Computed values

HSE predicts that MnGa2Cl8 (Pc, No. 7) has a sizes of the largest moments within atomic spheres (Mn) of 4.50 μB.
HSE predicts that Sr8Fe2Ru2O13 (C2/m) has a sizes of the largest moments within atomic spheres (Fe) of 3.75 μB, a sizes of the largest moments within atomic spheres (Ru) of 1.06 μB and a sizes of the largest moments within atomic spheres (O) of 0.11 μB.
HSE gives ZrVO4 (I4_1/a, No. 88) a sizes of the largest moments within atomic spheres (V) of 0.75 μB.
HSE gives BaV(BO3)2 (R-3, No. 148) a sizes of the largest moments within atomic spheres (V) of 0.82 μB.
HSE gives Sr2Mn(BO3)2 (R-3m, No. 166) a sizes of the largest moments within atomic spheres (Mn) of 4.26 μB.
HSE predicts that Sr5Fe3W2O15 (I4/m, No. 87) has a sizes of the largest moments within atomic spheres (Fe) of 3.98 μB.
HSE predicts that Tl2VF6 (C2/m) has a sizes of the largest moments within atomic spheres (V) of 0.78 μB.
HSE predicts that Na2MnOsO6 (I4/m, No. 87) has a sizes of the largest moments within atomic spheres (Mn) of 3.24 μB and a sizes of the largest moments within atomic spheres (Os) of 0.39 μB.
HSE predicts that BeSc6Br10 (P-1) has a sizes of the largest moments within atomic spheres (Sc) of 0.20 μB.
HSE gives Fe2TiCl8 (C2/m, No. 12) a sizes of the largest moments within atomic spheres (Fe) of 3.45 μB.
HSE gives AgCuBr6 (P-1, No. 2) a sizes of the largest moments within atomic spheres (Cu) of 0.56 μB, a sizes of the largest moments within atomic spheres (Ag) of 0.29 μB and a sizes of the largest moments within atomic spheres (Br) of 0.19 μB.
HSE predicts that CoF2·2H2O (P-1, No. 2) has a sizes of the largest moments within atomic spheres (Co) of 2.65 μB.
HSE predicts that ordered Ta0.75Nb0.25Te2 (R-3m, No. 166) has a sizes of the largest moments within atomic spheres (Nb) of 0.74 μB and a sizes of the largest moments within atomic spheres (Ta) of 0.20 μB.
HSE predicts that ZrV2F8 (C2/m) has a sizes of the largest moments within atomic spheres (V) of 2.27 μB.
HSE predicts that RbKF3 (Imma, No. 74) has a sizes of the largest moments within atomic spheres (F) of 0.48 μB.
HSE gives IrF4 (iridium tetrafluoride) (P2_12_12_1, No. 19) a sizes of the largest moments within atomic spheres (Ir) of 0.48 μB.
HSE predicts that YCu3Pt4O12 (Im-3, No. 204) has a sizes of the largest moments within atomic spheres (Cu) of 0.69 μB and a sizes of the largest moments within atomic spheres (Pt) of 0.14 μB.
HSE gives TlHgUBr6 (P-31c, No. 163) a sizes of the largest moments within atomic spheres (U) of 1.22 μB.
HSE gives NiCrO4·H2O (C2/c, No. 15) a sizes of the largest moments within atomic spheres (Ni) of 1.69 μB.
HSE gives CoMoF6 (R-3, No. 148) a sizes of the largest moments within atomic spheres (Co) of 2.66 μB and a sizes of the largest moments within atomic spheres (Mo) of 1.11 μB.
HSE predicts that CsNa2MoF6 (P2_1/c, No. 14) has a sizes of the largest moments within atomic spheres (Mo) of 1.73 μB.
HSE predicts that Sc3Br7Cl (Cm, No. 8) has a sizes of the largest moments within atomic spheres (Sc) of 0.27 μB.
HSE gives RbCuMn2Cl8 (P-3, No. 147) a sizes of the largest moments within atomic spheres (Mn) of 4.20 μB, a sizes of the largest moments within atomic spheres (Cu) of 0.76 μB and a sizes of the largest moments within atomic spheres (Cl) of 0.10 μB.
HSE predicts that FrCuF3 (I4/mcm, No. 140) has a sizes of the largest moments within atomic spheres (Cu) of 0.79 μB.